{"formula": "hexagonal Nb3ScS6", "sg": "P6322", "xc": "r²SCAN", "nearest neighbours (Nb–S) [Å]": 2.49, "nearest neighbours (Sc–S) [Å]": 2.56}